DFT results

According to ωB97X-D3(BJ), the transition state of the gas-phase oxidative addition IrCp(CO) + SiH4 → IrH(SiH3)Cp(CO) (on the triplet surface) has an absolute frequency of the imaginary mode of 187 cm-1, a Σq_Hirshfeld (atoms of reactant 1) of 0.01 e and a summed atomic spin populations Σρ_spin of the reactant 1 fragment of 1.70.
At the ωB97X-D3(BJ) level, the activated complex of the insertion SiH2Cl2(g) + SiF2(g) → SiH2ClSiClF2(g) (singlet pathway) shows an absolute frequency of the imaginary mode of 225 cm-1 and a Σq_Hirshfeld (atoms of reactant 1) of 0.00 e.
According to ωB97X-D3(BJ), the transition structure for WH(O)(OH)Cl2 formation by gas-phase addition of H2 to WO2Cl2 (singlet pathway) has an absolute frequency of the imaginary mode of 1669 cm-1, a tungsten–hydrogen interatomic distance for the additional bond joining the reactants of 1.88 angstrom, a Mayer bond order (MBO) of the additional W–H bond linking the reactants of 0.26 and a Σq_Hirshfeld (atoms of reactant 1) of -0.10 e.
At the ωB97X-D3(BJ) level, the transition state of the gas-phase addition Nb((CH3)3CN)(N(CH3)2)3 + NH3 → Nb((CH3)3CNH)(N(CH3)2)3(NH2) (singlet pathway) shows an absolute frequency of the imaginary mode of 1527 cm-1, a niobium–hydrogen interatomic distance for the additional bond joining the reactants of 2.15 angstrom, a Mayer bond order (MBO) of the additional Nb–H bond linking the reactants of 0.18 and a Σq_Hirshfeld (atoms of reactant 1) of 0.14 e.
At the ωB97X-D3(BJ) level, the transition state of the gas-phase reaction HfCpCl3 + SiH(OSiH3)3 → Hf(Si(OSiH3)3)CpCl2 + HCl (singlet path; second reactant: a molecular model of a hydride; surface modeled: silica) (remark: another of the model's groups binds in the highest saddle, which may lie too low) shows an absolute frequency of the imaginary mode of 462 cm-1, a hafnium–silicon interatomic distance for the additional bond joining the reactants of 3.51 angstrom, a Mayer bond order (MBO) of the additional Hf–Si bond linking the reactants of 0.14, a hafnium–hydrogen interatomic distance for the additional bond joining the reactants of 2.38 angstrom, a Mayer bond order (MBO) of the additional Hf–H bond linking the reactants of 0.20 and a Σq_Hirshfeld (atoms of reactant 1) of 0.10 e.
According to ωB97X-D3(BJ), the transition state of the gas-phase silylation Ti(CH3)Cl3 + SiH4 → Ti(SiH3)Cl3 + CH4 (singlet path) has an absolute frequency of the imaginary mode of 1030 cm-1, a titanium–hydrogen interatomic distance for the additional bond joining the reactants of 1.76 angstrom, a Mayer bond order (MBO) of the additional Ti–H bond linking the reactants of 0.31 and a Σq_Hirshfeld (atoms of reactant 1) of -0.04 e.
At the ωB97X-D3(BJ) level, the transition structure for the gas-phase conversion of Si(CH3)3(OCH3) and HOSiH2OSiH2OH into Si(CH3)3(OSiH2OSiH2OH) and CH3OH (singlet path; path: proton relay through the neighboring OH; second reactant: a molecular model of a pair of neighbouring silanols; surface modeled: silica) shows an absolute frequency of the imaginary mode of 168 cm-1 and a Σq_Hirshfeld (atoms of reactant 1) of 0.27 e.
At the ωB97X-D3(BJ) level, the transition state of the gas-phase reaction Zr(N(CH3)2)4 + cyclo[CH2SiH2CH2SiH2] → Zr(CH2SiH2CH2SiH2N(CH3)2)(N(CH3)2)3 (singlet path; second reactant: a molecular model of a carbosilane ring of two Si; surface modeled: a low-k organosilicate) (remark: another of the model's groups binds in the highest saddle, which may lie too low) shows an absolute frequency of the imaginary mode of 148 cm-1, a zirconium–silicon interatomic distance for the additional bond joining the reactants of 2.85 angstrom, a Mayer bond order (MBO) of the additional Zr–Si bond linking the reactants of 0.23, a zirconium–hydrogen interatomic distance for the additional bond joining the reactants of 2.32 angstrom, a Mayer bond order (MBO) of the additional Zr–H bond linking the reactants of 0.18 and a Σq_Hirshfeld (atoms of reactant 1) of 0.11 e.
At the ωB97X-D3(BJ) level, the transition state for the gas-phase ligand-exchange reaction WF6 + SiH2Cl2 → WClF5 + SiH2ClF (singlet pathway) shows an absolute frequency of the imaginary mode of 151 cm-1 and a Σq_Hirshfeld (atoms of reactant 1) of -0.02 e.
According to ωB97X-D3(BJ), the transition state for the gas-phase ligand-exchange reaction TiBr4 + Al(C2H5)3 → Ti(C2H5)Br3 + Al(C2H5)2Br (singlet channel, step 2 out of 2) has an absolute frequency of the imaginary mode of 49 cm-1 and a Σq_Hirshfeld (atoms of reactant 1) of -0.17 e.
According to ωB97X-D3(BJ), the abstraction transition state of Nb(CH3)3Cl2(g) + H(g) → Nb(CH3)3Cl(g) + HCl(g) (reaction path with 2S+1 = 2) has an absolute frequency of the imaginary mode of 1584 cm-1, a niobium–hydrogen interatomic distance for the additional bond joining the reactants of 3.35 angstrom, a Mayer bond order (MBO) of the additional Nb–H bond linking the reactants of 0.15, a Σq_Hirshfeld (atoms of reactant 1) of -0.01 e and a summed atomic spin populations Σρ_spin of the reactant 1 fragment of 0.48.
According to ωB97X-D3(BJ), the transition state of the gas-phase protolysis Co(acac)2 + HCOOH → Co(HCOO)(acac) + Hacac (quartet path; Hacac: acetylacetone (enol), acac: acetylacetonate) has an absolute frequency of the imaginary mode of 30 cm-1, a Σq_Hirshfeld (atoms of reactant 1) of 0.19 e and a summed atomic spin populations Σρ_spin of the reactant 1 fragment of 2.92.
At the ωB97X-D3(BJ) level, the transition state of the gas-phase reaction Ru(EtCp)(dmpd) + Si(OH)4 → Ru(OSi(OH)3)(dmpd) + EtCpH (singlet path; second reactant: a molecular model of a silanol, in a model with no Si-H; surface modeled: silica; EtCpH: 1-ethylcyclopentadiene, dmpd: 2,4-dimethylpentadienyl) shows an absolute frequency of the imaginary mode of 1207 cm-1 and a Σq_Hirshfeld (atoms of reactant 1) of 0.17 e.
According to ωB97X-D3(BJ), the transition structure for the gas-phase conversion of NH3 and SiCl(OSiH3)3 into HCl and Si(NH2)(OSiH3)3 (singlet path; second reactant: a molecular model of a chloride; surface modeled: silica) has an absolute frequency of the imaginary mode of 121 cm-1 and a Σq_Hirshfeld (atoms of reactant 1) of 0.40 e.
According to ωB97X-D3(BJ), the transition state of the gas-phase silylation MoO2(acac)2 + Si2H6 → MoO2(SiH3)(acac) + SiH3OC(CH3)(CHC(CH3)(O)) (singlet path; acac: acetylacetonate) has an absolute frequency of the imaginary mode of 131 cm-1, a molybdenum–hydrogen interatomic distance for the additional bond joining the reactants of 1.87 angstrom, a Mayer bond order (MBO) of the additional Mo–H bond linking the reactants of 0.41 and a Σq_Hirshfeld (atoms of reactant 1) of 0.08 e.
According to ωB97X-D3(BJ), the transition state of the gas-phase reaction Hf(N(CH3)2)4 + cyclo[NHSiH2NHSiH2] → Hf(NHSiH2NHSiH2N(CH3)2)(N(CH3)2)3 (singlet path, step 2 of 2; second reactant: a molecular model of a silazane ring of two Si; surface modeled: silicon nitride) has an absolute frequency of the imaginary mode of 97 cm-1 and a Σq_Hirshfeld (atoms of reactant 1) of 0.16 e.
At the ωB97X-D3(BJ) level, the transition structure for the gas-phase conversion of Al(CH3)3 and SiH(NH2)3 into AlH(CH3)2 and Si(CH3)(NH2)3 (singlet path; second reactant: a molecular model of a hydride on nitride; surface modeled: silicon nitride) (remark: another of the model's groups binds in the highest saddle, which may lie too low) shows an absolute frequency of the imaginary mode of 155 cm-1, an aluminum–nitrogen interatomic distance for the additional bond joining the reactants of 1.93 angstrom, a Mayer bond order (MBO) of the additional Al–N bond linking the reactants of 0.69, an aluminum–silicon interatomic distance for the additional bond joining the reactants of 2.58 angstrom, a Mayer bond order (MBO) of the additional Al–Si bond linking the reactants of 0.23 and a Σq_Hirshfeld (atoms of reactant 1) of 0.04 e.
According to ωB97X-D3(BJ), the transition structure for NiH(NH2)(PF3)3 formation from Ni(PF3)3 and NH3 by gas-phase oxidative addition (on the triplet surface) has an absolute frequency of the imaginary mode of 1324 cm-1, a phosphorus–hydrogen interatomic distance for the additional bond joining the reactants of 2.94 angstrom, a Mayer bond order (MBO) of the additional P–H bond linking the reactants of 0.13, a Σq_Hirshfeld (atoms of reactant 1) of 0.07 e and a summed atomic spin populations Σρ_spin of the reactant 1 fragment of 1.27.
According to ωB97X-D3(BJ), the transition state of the gas-phase addition MoO2Br2 + HCHO → Mo(HCOO)(OH)Br2 (triplet path, step 1 of 2) has an absolute frequency of the imaginary mode of 333 cm-1, a molybdenum–oxygen interatomic distance for the additional bond joining the reactants of 2.11 angstrom, a Mayer bond order (MBO) of the additional Mo–O bond linking the reactants of 0.48, an oxygen–carbon interatomic distance for the additional bond joining the reactants of 2.00 angstrom, a Mayer bond order (MBO) of the additional O–C bond linking the reactants of 0.31 and a Σq_Hirshfeld (atoms of reactant 1) of -0.13 e.
According to ωB97X-D3(BJ), the transition state of the gas-phase oxygen transfer Ru(C6H6) + N2O → RuO(C6H6) + N2 (singlet pathway) has an absolute frequency of the imaginary mode of 118 cm-1, a d(Ru–N) of the shorter extra bond linking the two reactants of 1.82 angstrom, a Ru-N Mayer bond index for the shorter of the additional bonds between the reactant fragments of 1.23, a Ru···N separation in the longer of the additional bonds joining the reactants of 2.73 angstrom, a Mayer BO (Ru-N, longer additional reactant–reactant bond) of 0.19 and a Σq_Hirshfeld (atoms of reactant 1) of 0.54 e.
According to ωB97X-D3(BJ), the transition state of the gas-phase ligand exchange Cu(Me-amd) + BH3 → CuH + BH2N(C(CH3)(NCH3))(CH3) (singlet path, step 2 of 2; Me-amd: N,N'-dimethylacetamidinate) has an absolute frequency of the imaginary mode of 274 cm-1, a copper–boron interatomic distance for the additional bond joining the reactants of 2.15 angstrom, a Mayer bond order (MBO) of the additional Cu–B bond linking the reactants of 0.48 and a Σq_Hirshfeld (atoms of reactant 1) of 0.34 e.
According to ωB97X-D3(BJ), TS(SiH2I2 + SiH4 → SiH3SiHI2 + H2, gas-phase silylation) (singlet pathway) has an absolute frequency of the imaginary mode of 1354 cm-1, a silicon–hydrogen interatomic distance for the additional bond joining the reactants of 1.58 angstrom, a Mayer bond order (MBO) of the additional Si–H bond linking the reactants of 0.41 and a Σq_Hirshfeld (atoms of reactant 1) of -0.13 e.
According to ωB97X-V, the transition state for the gas-phase ligand-exchange reaction WOF4 + Si2H6 → WH(O)F3 + SiH3SiH2F (singlet pathway) has an absolute frequency of the imaginary mode of 210 cm-1, a tungsten–silicon interatomic distance for the additional bond joining the reactants of 3.06 angstrom, a Mayer bond order (MBO) of the additional W–Si bond linking the reactants of 0.17 and a Σq_Hirshfeld (atoms of reactant 1) of -0.06 e.
According to ωB97X-D3(BJ), the transition structure for the gas-phase conversion of SiCl3(CH2CH2CH3) and SiH(NH2)3 into SiHCl2(CH2CH2CH3) and SiCl(NH2)3 (singlet path; second reactant: a molecular model of a hydride on nitride; surface modeled: silicon nitride) has an absolute frequency of the imaginary mode of 121 cm-1, an internuclear distance R(Si–Si) of the extra bond between the two reacting species of 2.96 angstrom, a Mayer bond index of the additional Si–Si bond between the reactant fragments of 0.19 and a Σq_Hirshfeld (atoms of reactant 1) of -0.20 e.